First-principles data

We ran DFT (r2SCAN) on the alumina(11-20) surface in P61, hexagonal and found that its E_surf is 1.6 J/m^2. Experimentally, Al2O3 (phase not stated) has a mean surface energy of 0.905 J/m² (polycrystal). When CoZn2CaTe4 in Pmn21, orthorhombic is calculated with DFT (r2SCAN), the formation energy is -0.6 eV/atom. We ran r²SCAN+U on Sc4Fe3MnO12 in P31m, trigonal and found that its mean atomic volume is 11 A^3/atom. When VCu4Se4 in P-43m, cubic (double counting: fixed, bands: pbesol, kelvin: 600) is calculated with PBEsol+DMFT at 600 K with a fixed double counting, the magnetic-ion character at the poorer band edge in DMFT, set to 0 if gapless or if a wide band determines the gap is 0.00 %. We ran DFT (r2SCAN) on AlY3H4 in P4/mmm, tetragonal and found that its bulk modulus K is 77 GPa. We ran the RPA on the volume (on r²SCAN's orbitals) on ZnCO3·5H2O in P1, triclinic and found that its RPA equilibrium volume is 8.53 A^3/atom. We ran r²SCAN+rVV10 on VAg2As2 in C2/m and found that its formation energy is -0.2 eV/atom. We ran r²SCAN+rVV10 on Be2TeSe in P-4m2, tetragonal and found that its mean atomic volume is 20 A^3/atom. When Mo3YLiO8 in P3m1, trigonal is calculated with r²SCAN+rVV10, the formation energy is -2.6 eV/atom. When In3Ge2 in P-3m1 is calculated with DFT (r2SCAN), the theoretical density is 6.12 g/cm³, the atomization energy per atom is 2.94 eV/atom and the DOS at EF is 0.34 per eV per atom. When Ti2Ga2N in P-6m2 is calculated with DFT (r2SCAN), the magnetic moment per atom is 0.0 μ_B/atom. When Fe7Ba5KO16 in I-4, tetragonal is calculated with r²SCAN+U, the maximum local moment m_max is 3.71 Bohr magnetons, the saturation magnetization is 0.10 T and the lowest energy among non-FM spin configurations, referenced to FM is -250 meV per magnetic atom. When Ta2Fe4O9 in C2, monoclinic is calculated with r²SCAN+U+rVV10, the magnetic moment per atom is 0.0 μ_B/atom. When wurtzite beryllium sulfide in P63mc, hexagonal is calculated with AFQMC on cohesion (with the RPA's size correction), the AFQMC cohesive energy is 4.58 eV/atom and the ratio of the correlation contribution to the total cohesive energy is 27 %. In the lab, BeS (F-43m) shows a cohesive energy of 200 kcal/mol (four-coordinate structure). When AgCrVO4 in P-1 is calculated with r²SCAN+U (remark: the magnetic order is undecided), the magnetic moment per atom is 0.6 μ_B/atom. We ran DFT (r2SCAN) on Au2Si3Bi in Cmcm (no spin) and found that its mean atomic volume is 22 A^3/atom. When Ir2Si3 in P21/m, monoclinic is calculated with DFT (r2SCAN), the mean atomic volume is 15 A^3/atom. We ran DFT (r2SCAN) on Hf5C2 in Cm, monoclinic and found that its formation energy is -0.7 eV/atom. When Pd5Ag2Si3 in Cmcm is calculated with DFT (r2SCAN), the mean atomic volume is 16 A^3/atom. We ran r²SCAN+U on Co2AgO4 in Imma, orthorhombic and found that its theoretical density is 6.74 g/cm³, its E_hull (compound itself excluded from the hull) is 127 meV per atom and its DOS at EF is 0.17 per eV per atom. When MnNi5Li2O8 in Cmcm, orthorhombic is calculated with r²SCAN+U, the theoretical density is 5.70 g/cm³ and the E_hull (compound itself excluded from the hull) is 37 meV per atom. We ran a study of an altermagnet's splitting in HSE06 (with r²SCAN+U's k-mesh correction) on hollandite-type manganese dioxide (remark: from a coarse k-mesh) and found that its average altermagnetic spin splitting (HSE06) is 0.077 eV. We ran DFT (r2SCAN) on TaAl2O5 in P21/c, monoclinic (spin-paired calculation) and found that its formation energy is -3.0 eV/atom. We ran DFT (r2SCAN) on ZrSrSi in P4/nmm, tetragonal and found that its formation energy is -0.4 eV/atom. When Fe3CrAs3 in C2/m, monoclinic is calculated with r²SCAN+rVV10, the theoretical density is 7.15 g/cm³, the E_hull (compound itself excluded from the hull) is 70 meV per atom, the atomization energy per atom is 4.08 eV/atom and the DOS at EF is 0.44 per eV per atom. We ran DFT (r2SCAN) on Ga7Ge2 in I4/mmm, tetragonal and found that its theoretical density is 5.86 g/cm³, its E_hull (compound itself excluded from the hull) is 164 meV per atom, its atomization energy per atom is 2.91 eV/atom and its DOS at EF is 0.32 per eV per atom. When PtRh5CrMo in Amm2, orthorhombic is calculated with DFT (r2SCAN), the E_hull (compound itself excluded from the hull) is 50 meV per atom and the DOS at EF is 1.04 per eV per atom. When TiTlF5 in Pnma, orthorhombic is calculated with hybrid DFT (HSE06), the calculated Eg^dir is 5.03 eV. When AuAl5Si4 in Pm is calculated with DFT (r2SCAN), the mean atomic volume is 19 A^3/atom. We ran DFT (r2SCAN) on the D019 Co3W(0001) surface in P63/mmc, hexagonal and found that its work function is 5.0 eV. We ran DFT (r2SCAN) on WHfC2 in P63/mmc, hexagonal and found that its G-modulus is 224.4 GPa and its tensile modulus is 546 GPa. We ran r²SCAN+rVV10 on SnTiSc2O6 in R-3, rhombohedral and found that its theoretical density is 4.30 g/cm³, its E_hull (compound itself excluded from the hull) is 31 meV per atom and its atomization energy per atom is 6.62 eV/atom.